First-principles data

At the r²SCAN level, VMnB3 (Cmcm) shows a ρλ product along the least favorable axis of 32.1 ×10⁻¹⁶ Ω m².